Calculated properties

| formula | space group | theory | result | measured |
|---|---|---|---|---|
| rock salt lead(II) selenide | No. 225 | PET-MAD-S 1.6 (machine-learned potential) | shear modulus (Hill average) 22.01 GPa; Young's modulus (Hill average) 57.19 GPa; elastic constant C11 111.6 GPa; elastic constant C12 15.48 GPa; elastic constant C44 12.24 GPa; Poisson's ratio (Hill average) 0.299 | shear modulus = 25.9 GPa (clausthalite), Young's modulus = 65.2 GPa (300 K, ultrasonic pulse-echo), C11 = 124 GPa (cubic), C12 = 19 GPa (cubic), C44 = 16.42 GPa (rock salt, 195.8 K), Poisson's ratio = 0.29 (300 K, ultrasonic pulse-echo) |
| 2H-Si0.5Ge0.5 | - | DFT-LDA | shear modulus (Hill average) 61.21 GPa; Young's modulus (Hill average) 148.4 GPa; energy relative to the Pm structure 6.84 meV/atom; Poisson's ratio (Hill average) 0.212; Vickers hardness (empirical estimate) 9.243 GPa | - |
| ordered Ga0.2Al0.8As | No. 160 | GFN1-xTB (tight binding) | shear modulus (Hill average) 28.25 GPa; Young's modulus (Hill average) 73.93 GPa; Poisson's ratio (Hill average) 0.308; Vickers hardness (empirical estimate) 4.266 GPa; longitudinal speed of sound in a polycrystal 4.962 km/s; transverse speed of sound in a polycrystal 2.612 km/s | - |
| Ta2NbTiSi4 | No. 25 | PET-OMAD-S (machine-learned potential) | shear modulus (Hill average) 67.70 GPa; Young's modulus (Hill average) 178.8 GPa; Poisson's ratio (Hill average) 0.321; longitudinal speed of sound in a polycrystal 5.556 km/s; transverse speed of sound in a polycrystal 2.855 km/s; elastic Debye temperature 382.9 K | - |
| ordered Sn0.5Si0.5O2 | No. 65 | PW91+U | shear modulus (Hill average) 123.3 GPa; Young's modulus (Hill average) 312.7 GPa | - |
| ordered Ta1.5Nb1.5CP2 | No. 164 | MACE-MPA-0 (machine-learned potential) | shear modulus (Hill average) 67.51 GPa; Young's modulus (Hill average) 179.0 GPa; elastic constant C11 313.0 GPa; elastic constant C12 132.2 GPa; elastic constant C13 133.4 GPa; elastic constant C33 180.7 GPa | - |
| Fe3Co2Pt | Cmmm | PET-OMat-S (machine-learned potential) | shear modulus (Hill average) 49.30 GPa; Young's modulus (Hill average) 135.1 GPa | - |
| copper aluminum telluride | No. 160 | PET-MAD-S 1.6 (machine-learned potential) | shear modulus (Hill average) 22.06 GPa; Young's modulus (Hill average) 57.78 GPa; elastic constant C11 88.58 GPa; elastic constant C12 39.80 GPa; elastic constant C13 27.09 GPa; elastic constant C33 90.83 GPa | - |